compound & symmetry & case & theory & remark & result \\
\hline
Mo4GaSe8 & I-4m2 & S substituting for Se (3-fold site), 1 in 16 & AM05 & doubtful: the cells may differ in a second way, such as a distortion that only some of them made, so their differences needn't come from the stated change & density of electronic states g(E) within roughly 0.4 eV on either side of the Fermi level 0.436 states/eV per atom; spin polarization near the Fermi level -7.76 %; total magnetic moment per cell 1.686 μB; largest atomic spin magnetic moment 0.209 μB \\
FrYO2 & P63/mmc & (11-20) surface, 3.5 Å film & GGA-PBEsol & - & ionization potential 3.86 eV \\
RbSr$_{2}$TaO$_{5}$(010) slab & No. 71 & d$_{slab}$ = 9.4 Å & GGA-PBEsol & - & electron affinity 3.29 eV \\
full-Heusler MnCo$_{2}$Ge & - & As$_\text{Mn}$ defect, with 25% arsenic & LDA+SOC & - & density of electronic states g(E) within roughly 0.4 eV on either side of the Fermi level 0.674 states/eV per atom; total magnetic moment per cell 17.85 μB; largest atomic spin magnetic moment 3.086 μB; maximum absolute local orbital moment 0.035 μB \\
Mg$_{3}$S$_{2}$Se & No. 9 & Vac$_\text{Mg}^{0}$ defect (site 2 of 3), 72 atoms per supercell & TASK & - & total magnetic moment per cell 2 μB; largest atomic spin magnetic moment 0.478 μB \\
Cu2Sb-type manganese aluminum germanide & No. 129 & Si$_\text{Al}$ defect, 1 out of 8 & GGA-PBEsol & - & energy of substitution 0.26 eV \\
Hf3Zr4TaN8 & R-3m & - & OFR2 & - & density of electronic states g(E) within roughly 0.4 eV on either side of the Fermi level 0.330 states/eV per atom \\
NbW(111) slab & No. 227 & d$_{slab}$ = 18.5 Å & PBEsol+SOC & - & calculated energy gap 0.00 eV \\
TiNi$_{5}$ & - & (010) slab, ≈10 Å thick, Ni → Au substitution at the outermost Ni sites & WC & - & calculated energy gap 0.00 eV \\
CsF2 & I4/mmm & - & HSE & - & density of electronic states g(E) within roughly 0.4 eV on either side of the Fermi level 0.453 states/eV per atom \\
K2Po & Fm-3m & (111) surface, 19.1 Å film & r2SCAN+D4 & - & ionization potential 3.65 eV \\
PbMgSnSe3 & C2 & - & r²SCAN & - & average volume per atom 26.0 A^3/atom \\
HfPd$_{3}$ & No. 166 & - & r²SCAN & - & density of electronic states g(E) within roughly 0.4 eV on either side of the Fermi level 0.200 states/eV per atom \\
Au$_{2}$Cu$_{8}$Si(100) slab & No. 12 & d$_{slab}$ = 19.0 Å & r2SCAN+SOC & doubtful: it includes the strain energy of another functional's geometry & E$_{surf}$ 1.50 J/m^2 \\
Mg4Ag3 & I4/mmm & (100) surface, 8.3 Å film & HSE & - & work function 3.70 eV \\
zinc-blende magnesium telluride & - & Ge$_\text{Te}$ defect, 1 out of 16 & PET-OMat-S (machine-learned potential) & - & energy of substitution 3.60 eV \\